First-principles data

With DFT-HSE06, we obtain for HfN₃NbRu in P312 an atomic volume of 10.7 A^3/atom.